First-principles data

calcite-type scandium borate [R-3c, No. 167] / MACE-MPA-0 (machine-learned potential) / lowest optical phonon at the zone centre (negative if imaginary): 171.9 cm⁻¹
Fe3 In9 Sc2 [Ama2, No. 40] / DFT (PBE) / volume: 20.7 Å³ per atom